DFT results

1. pristine Pt(111), surface Pt atom (bonded to 9 Pt, and to Si of the adsorbate; 0.1 Å above the adsorbate-free surface's top heavy atom; one of 2 alike) beside the adsorbed product of the step SiH2Cl* → SiH2* + Cl* (earlier: SiH2Cl2 dissociates at its bond to Cl), coverage 0.94 per nm²: PBEsol ΔSCF on r2SCAN+rVV10 geometries (remark: its lab check passed, but had no case like this; the program warned about the relaxation's electronic state; the product may have lower forms) E_B(Pt 4f7/2) (E_F = 0, calibrated to one experimental line) 71.30 eV, Pt 4f7/2 BE shift from the substrate signal 0.24 eV